Computed values

When Sr8Ga8O19 (space group Cm, monoclinic) is calculated with r2SCAN meta-GGA, the net magnetic moment μ is 0.0 μ_B/atom.
When RbSc(SeO3)2 (space group R-3, rhombohedral) is calculated with r2SCAN meta-GGA, the formation enthalpy is -1.8 eV per atom.
We ran r2SCAN meta-GGA on the (110) facet of Mn3Ga2Al (space group P4/mmm, tetragonal) and found that its work function Φ is 4.5 eV.
When Pb3CdSe4 (space group Pm-3m) is calculated with r2SCAN+rVV10, the shear elastic modulus is 29 GPa and the Young's modulus of elasticity is 75 GPa.
We ran r2SCAN meta-GGA on the (01-12) facet of Mn4Co5Ga (space group R-3m, rhombohedral) and found that its surface energy per unit area is 2.3 J m-2.
When defect chalcopyrite mercury thiogallate (space group I-4, tetragonal) is calculated with r2SCAN meta-GGA, the phonon thermal conductivity κ_ph in the direction where it is highest, from the Boltzmann equation with r2SCAN at 300 K is 2.39 W/mK.
We ran r2SCAN's bands fitted to HSE06's (with spin-orbit coupling) on Y2Se2S (space group Immm, orthorhombic) and found that its band gap used in the calculation (HSE06 with spin-orbit coupling) is 1.84 eV.
We ran r2SCAN meta-GGA on Mg2Si2AsP3 (space group C2, monoclinic) (temperature: 300) and found that its phonon thermal conductivity κ_ph in the direction where it is highest, from the Boltzmann equation with r2SCAN at 300 K is 21.62 W/mK, its average lattice thermal conductivity κ_L at 300 K without isotope scattering (Boltzmann transport equation, r2SCAN) is 19.95 W/mK, its τ_4ph⁻¹/τ_tot⁻¹ for heat-carrying modes (r2SCAN-BTE, T = 300 K) is 6.3 %, its r2SCAN BTE mean free path Λ_50 at 50% thermal conductivity accumulation at 300 K is 184.2 nm, its a-axis lattice thermal conductivity at 300 K (r2SCAN, phonon BTE) is 18.99 W/mK and its lattice thermal cond. κ_latt ∥ b (T = 300 K, r2SCAN, Boltzmann eq.) is 18.44 W/mK.